1. diamond cubic Si (Fd-3m), interstitial H, charge 0, spin 1/2, about D3d symmetry, nucleus: Si with 4 Si at 2.35 to 2.36 Å, 5.69 Å from the atom with the most spin, mean of 6 alike: hybrid DFT (HSE06) (remark: this charge is never the stable one; probably depends on the cell's size) local spin population from Voronoi analysis 0.012 electrons, s-projected spin magnetization within the atom's PAW sphere 0.003 electrons, p-orbital spin population in the atom's PAW sphere 0.003 electrons
2. monoclinic HfO2 (P2_1/c), substitutional gold impurity at the hafnium site, charge +2, spin 1/2, about C1 symmetry, nucleus: Hf with 7 O at 2.01 to 2.29 Å, 2.19 Å from the atom with the most spin, mean of 2 alike: r²SCAN on HSE06 geometries local spin population from Voronoi analysis -0.010 electrons